DFT results

GeIrSr2 (R3m, rhombohedral) | SevenNet-0 (machine-learned potential) | volume 34.1 Å³ per atom
Ca2F6Sr (P-31m, trigonal), +1.6% equibiaxial strain in (0001) | HSE06 | volume 17.1 Å³ per atom
TiSiC2 (R3m), +0.5% uniaxial strain along [0001] | SOGGA | energy relative to the unstrained cell 0.279 meV/atom | uniaxial stress, positive in tension 1.630 GPa
Sr2Fe2OS2Br2 (I4/mmm) | HSE06 | formation energy -1.55 eV per atom
downeyite (O2Se), -2% equibiaxial strain in (001) | r²SCAN+D3(BJ) | lattice constant a 8.162 Å | lattice constant c 5.083 Å | density 4.353 g/cm³ | mean distance to the nearest neighbour 1.688 Å | shortest distance from Se to its first shell of neighbours 1.630 Å | longest distance from Se to its first shell of neighbours 1.804 Å [lab value: unstrained O2Se (selenolite, P42/mbc): density = 4.16 g/cm³ (calculated from X-ray cell); unstrained O2Se (tetragonal, P42/mbc): a = 8.353, c = 5.051 Å]
La2Ni2Sn (Immm, orthorhombic), same cell size and shape as La2Pd2Sn | r2SCAN | calculated band gap 0.00 eV
AsAu2O8PSr2 (Amm2, orthorhombic) | r2SCAN | mean electron effective mass 0.45 electron masses
ILa2Ni2 (P-6m2, hexagonal) | r2SCAN | density of states within about 0.2 eV of the Fermi level 0.955 states/eV per atom | Drude plasma energy (mean over directions) 2.407 eV | Drude plasma energy (in the basal plane) 2.772 eV | Drude plasma energy (along c) 1.423 eV | resistivity times mean free path, ρλ (mean over directions) 22.75 10⁻¹⁶ Ω m² | resistivity times mean free path, ρλ (in the basal plane) 17.51 10⁻¹⁶ Ω m²
Pd2Si4TiV (P4/mmm, tetragonal) | optB86b-vdW | density of states within about 0.2 eV of the Fermi level 0.601 states/eV per atom
FrLi3S2 (P-3m1), +2% biaxial strain in the (10-10) plane | PBEsol | lowest optical phonon at the zone centre (negative if imaginary) -74.45 cm⁻¹ | mean electronic relative permittivity 3.029 | long-wavelength refractive index (mean over directions) 1.740
C40 Si2V (P6422, hexagonal) | PBEsol | resistivity at 300 K 47.6 μΩ cm [lab value: resistivity = 66 μΩ cm (hexagonal)]
Cu3Ir6MgZn2 (Cmm2, orthorhombic) | PET-OMAD-S (machine-learned potential) | bulk modulus 183 GPa
Au2InPd (F-43m, cubic) | HSE06 | density of states within about 0.2 eV of the Fermi level 0.270 states/eV per atom | mean Fermi velocity 13.99 10⁵ m/s | energy relative to the P4/mmm structure 15.78 meV/atom
CsHO (Cmc21, orthorhombic), +1.5% equibiaxial strain in (001) | GW (G₀W₀@PBE) | calculated band gap 5.86 eV
Mo2PtAg (Pmm2) | HSE06 | density of states within about 0.2 eV of the Fermi level 0.443 states/eV per atom | mean Fermi velocity 4.774 10⁵ m/s
Au2MgSrZn2 (P-3m1, trigonal) | PBEsol | volume 20.6 Å³ per atom